Simulation summary

Within PBEsol, InSb2Se in P-1 (remark: without LO-TO splitting) is found to have a top optical phonon of 194 cm⁻¹.
Within PET-OMat-S (machine-learned potential), trigonal As₃Ga₂In₄P₃ in No. 156 (at 1 GPa) (remark: without LO-TO splitting) is found to have a top optical phonon of 346 cm⁻¹.
Within PBEsol, monoclinic Ge₃PbSe₂Te₂ in No. 8 (remark: without LO-TO splitting) is found to have a top optical phonon of 173 cm⁻¹.
monoclinic lutetium(III) selenide (Lu₂Se₃) in No. 12 was studied in r2SCAN (remark: without LO-TO splitting), where its top optical phonon equals 199 cm⁻¹.